Computed values

Calculations on Na$_3$NiIn$_2$O$_6$ in C2/m with r²SCAN+U yield an electron effective mass m$_e$* at 2° from a of 4.3 m₀, an electron effective mass along b of 11 m₀ and an electron effective mass at 2° from the normal to the ab plane of 18 m₀.